Simulation summary

Task: estimate the r2SCAN result for Pb2MgN6C6O6 in R-3 (on the lattice of Ba2MgN6C6O6).
Answer: lowest optical phonon at the zone centre (negative if imaginary) 34.38 cm⁻¹

Task: estimate the r2SCAN result for VPd2 in Immm.
Answer: lowest optical phonon at the zone centre (negative if imaginary) 137.2 cm⁻¹, electron-phonon coupling constant λ 0.451 and electrons' mean free path at 300 K 5.912 nm

Task: estimate the LDA result for NiSi2 in Fm-3m.
Answer: lowest optical phonon at the zone centre (negative if imaginary) 321.1 cm⁻¹

Task: estimate the MACE-MPA-0+D3(BJ) (machine-learned potential) result for SbSBr in C2/m (at 8 GPa).
Answer: lowest optical phonon at the zone centre (negative if imaginary) 61.04 cm⁻¹

Task: estimate the r2SCAN+D3(BJ) result for β-AuSe in C2/m (+1% uniaxial strain along [001]).
Answer: lowest optical phonon at the zone centre (negative if imaginary) 53.36 cm⁻¹

Q: What does r2SCAN give for Al3PAs2 in P3m1 (at 3 GPa)?
A: The lowest optical phonon at the zone centre (negative if imaginary) is 70.56 cm⁻¹, the mean lattice thermal conductivity at 300 K is 64.63 W/(m K), the lattice thermal conductivity across the c axis at 300 K is 71.20 W/(m K), the lattice thermal conductivity along the c axis at 300 K is 51.47 W/(m K) and the mean lattice thermal conductivity at 300 K with a single isotope of each element is 64.63 W/(m K).

Task: estimate the HSE06 result for AgGaTe2 in I-42d (strained +3.6% in shear between [100] and [001]).
Answer: lowest optical phonon at the zone centre (negative if imaginary) 33.08 cm⁻¹

Task: estimate the rVV10 result for CO2 in R-3c (at 3 GPa).
Answer: lowest optical phonon at the zone centre (negative if imaginary) 51.72 cm⁻¹

Task: estimate the EAM (force field) result for Pd2AgAu in P2/m.
Answer: lowest optical phonon at the zone centre (negative if imaginary) 67.22 cm⁻¹

Q: What does r2SCAN give for AgNi5 in Pmmm?
A: The lowest optical phonon at the zone centre (negative if imaginary) is 93.53 cm⁻¹.

Task: estimate the PBEsol result for Sr2PtAl in R3m (-2% uniaxial strain along [11-20]).
Answer: lowest optical phonon at the zone centre (negative if imaginary) 67.52 cm⁻¹

Q: What does PBEsol give for Mn3MoRu2 in P4/mmm (remark: doubtful)?
A: The lowest optical phonon at the zone centre (negative if imaginary) is 122.5 cm⁻¹.